DFT results

β-gallium(III) oxide, Bi_Ga defect, charge +1, spin 1/2, on the Ga site with 6 O at a mean 2.00 Å, about Cs symmetry, nucleus: Ga with 6 O at 1.93 to 2.09 Å, 5.52 Å from the atom with the most spin, mean of 2 alike by HSE06 (remark: the isotropic part lacks core polarization) => isotropic hf interaction constant a of ⁶⁹Ga 13.6 MHz, dipolar hyperfine coupling T(⁶⁹Ga) (A∥ = A_iso + 2T) 0.17 MHz
wurtzite gallium nitride [P63mc, hexagonal], Mn_Ga–Sc_Ga, charge 0, spin 2, about Cs symmetry, nucleus: Ga with 4 N at 1.94 to 1.96 Å, 3.12 Å from the atom with the most spin, mean of 2 alike by DD-PBE0 on HSE06 geometries (remark: the isotropic part lacks core polarization) => isotropic hf interaction constant a of ⁶⁹Ga 10.5 MHz, dipolar hyperfine coupling T(⁶⁹Ga) (A∥ = A_iso + 2T) 0.74 MHz